crystal, space group, method, onset of direct absorption at 1 per μm [eV], theoretical onset above band gap [eV], onset of direct absorption at 10 per μm [eV], direct absorption at 589 nm [per μm], efficiency of an ideal solar cell 0.5 μm thick by direct absorption [%]
monoclinic Pb6LaO7Cl, "C2/m, no. 12", r2SCAN+rVV10 shifted to the HSE06 gap, 3.18, 0.21, 3.68, 0.00, 2.7
rhombohedral Ni(NO3)2 (nickel dinitrate), "R-3, no. 148", r2SCAN+U shifted to the HSE06 gap, 5.27, 0.34, 5.75, 0.00, 0.0